DFT results

AlB2P3 (P6_3mc, #186); MS-B86bl; median energy of the optical transitions: 5.569 eV
magnesium mercury zinc telluride MgHg2Zn3Te6 (Pmm2, #25); PBEsol (remark: without LO-TO splitting); top optical phonon: 283 cm-1
C14H14N4O4 (P-1, #2), at 0.5 GPa; GW (G0W0 from PBE); calculated band gap: 4.16 eV
thallium erbium sulfide TlErS2 (P6_3/mmc, #194); PET-OMat-S (machine-learned potential); shear modulus (Hill average): 24.10 GPa; Young's modulus (Hill average): 61.63 GPa; elastic constant C11: 83.49 GPa; elastic constant C12: 28.03 GPa; elastic constant C13: 28.01 GPa; elastic constant C33: 82.00 GPa
tantalum molybdenum sulfide TaMo3S8 (Imm2, #44); r2SCAN+rVV10; density: 5.465 g/cm³; mean distance to the nearest neighbour: 2.415 Å; lattice constant a: 3.219 Å; lattice constant b: 24.55 Å; lattice constant c: 5.577 Å; mean distance from the S site to its 3 nearest neighbours: 2.420 Å
barium scandium iron oxide Ba2ScFeO6 (P4/mmm, #123), parallel magnetic moments; BLYP; net moment: 0.34 μB/atom
sodium scandium tungsten oxide NaScW2O8 (P-3m1, #164); PBEsol; energy of formation: -2.48 eV/atom
Co-Ni-Pd compound Co3Ni3Pd2 (Pmmm, #47); PET-OMat-S (machine-learned potential); bulk modulus: 174 GPa
Ti-Nb compound Ti2Nb5 (C2/m, #12); HSE06; volume: 17.6 Å³/atom
Ta2CoZn (P4/mmm); PET-OMat-S (machine-learned potential); bulk modulus: 164 GPa
Cu2CdSiSe2Te2 (C2, #5), -1% uniaxial deformation along [001]; PET-OMAD-S (machine-learned potential); energy relative to the unstrained cell: 0.313 meV/atom; uniaxial stress, positive in tension: -0.391 GPa
Hf2Ti2BiSb (I4mm); SevenNet-0 (machine-learned potential); volume: 21.1 Å³/atom
ordered MgS0.25Se0.75 (Amm2, #38), +3.6% (001) biaxial strain, out-of-plane dimension fixed; r²SCAN; calculated band gap: 2.99 eV
copper germanium selenide (Cmc2_1, #36), -1.5% (010) biaxial strain, out-of-plane dimension fixed; HSE06; mean distance to the nearest neighbour: 2.362 Å; shortest distance from Cu to its first shell of neighbours: 2.392 Å; longest distance from Cu to its first shell of neighbours: 2.419 Å
Gd3Te2F4 (I4/mmm, #139); r²SCAN; elastic constant C11: 126.4 GPa; elastic constant C12: 57.25 GPa; elastic constant C13: 50.93 GPa; elastic constant C33: 78.71 GPa; elastic constant C44: -80.53 GPa
V-Nb-Al compound V3Nb2Al (P4/mmm, #123); optB88-vdW; density of states within about 0.2 eV of the Fermi level: 0.988 states/eV per atom